Calculated properties

HSE06 (partly with r²SCAN force constants) + T-matrix and Boltzmann transport run on 4H-SiC, tin atom occupying a carbon lattice site (Sn_C), 4H, C(h) site, neutral defect, directionally averaged (remark: the same calculation in r2SCAN missed its lab check; from a small supercell, whose images affect the defect strongly) finished: critical defect density nc for a 10% loss of lattice thermal conductivity (LTC) at 300 K = 9.9e+17 per cm³, critical defect density nc for a 50% loss of lattice thermal conductivity (LTC) at 300 K = 3.1e+19 per cm³
r²SCAN + T-matrix and Boltzmann transport run on zinc-blende InP (F-43m), Ga on In's site, neutral (remark: this method missed its lab check) finished: critical defect density nc for a 10% loss of lattice thermal conductivity (LTC) at 300 K = 1.3e+19 per cm³, critical defect density nc for a 50% loss of lattice thermal conductivity (LTC) at 300 K = 1.9e+20 per cm³
PBEsol (partly with r²SCAN force constants) + T-matrix and Boltzmann transport run on cubic BN (F-43m, no. 216), carbon atom occupying a boron lattice site (C_B), q = +1, no scattering by free electrons or holes (remark: the same calculation in r2SCAN missed its lab check on dopants that give free carriers; the defect's scattering is probably a little low) finished: critical defect density nc for a 10% loss of lattice thermal conductivity (LTC) at 300 K = 1.9e+20 per cm³
HSE06 (partly with r²SCAN force constants) + T-matrix and Boltzmann transport run on ZnInGaO4 (R3m), As on In's site, ordered model, neutral, averaged over directions (remark: the same calculation in r2SCAN missed its lab check; the real, disordered material conducts heat much less well) finished: critical defect density nc for a 10% loss of lattice thermal conductivity (LTC) at 300 K = 4.9e+19 per cm³
PBEsol (partly with r²SCAN force constants) + T-matrix and Boltzmann transport run on zinc-blende Ge0.5Si0.5, platinum atom occupying a germanium lattice site (Pt_Ge), ordered model, charge q = 0 (remark: the same calculation in r2SCAN missed its lab check; rough, as its electronic state depends on the k-points; the real, disordered material conducts heat much less well; rough, as an atom is too loosely held to be harmonic; the force constants are rough) finished: critical defect density nc for a 10% loss of lattice thermal conductivity (LTC) at 300 K = 4.6e+17 per cm³, critical defect density nc for a 50% loss of lattice thermal conductivity (LTC) at 300 K = 1.1e+19 per cm³
PBEsol (partly with r²SCAN force constants) + T-matrix and Boltzmann transport run on GaAs, hafnium atom occupying a gallium lattice site (Hf_Ga), q = +1, no scattering by free electrons or holes (remark: the same calculation in r2SCAN missed its lab check on dopants that give free carriers; the defect's scattering is probably a little low; from a small supercell, whose images affect the defect strongly) finished: critical defect density nc for a 10% loss of lattice thermal conductivity (LTC) at 300 K = 4.5e+18 per cm³, critical defect density nc for a 50% loss of lattice thermal conductivity (LTC) at 300 K = 1.1e+20 per cm³
PBEsol (partly with r²SCAN force constants) + T-matrix and Boltzmann transport run on InAs, selenium atom occupying an arsenic lattice site (Se_As), q = +1, no scattering by free electrons or holes (remark: the same calculation in r2SCAN missed its lab check on dopants that give free carriers; the defect's scattering is probably a little low; the host's gap nearly or wholly closes in this functional) finished: critical defect density nc for a 10% loss of lattice thermal conductivity (LTC) at 300 K = 7.2e+19 per cm³
r²SCAN + T-matrix and Boltzmann transport run on cubic C (Fd-3m, no. 227), nitrogen in an interstitial position (N_i), q = -1, no scattering by free electrons or holes (remark: this method missed its lab check on dopants that give free carriers) finished: critical defect density nc for a 10% loss of lattice thermal conductivity (LTC) at 300 K = 2.9e+18 per cm³, critical defect density nc for a 50% loss of lattice thermal conductivity (LTC) at 300 K = 4.4e+19 per cm³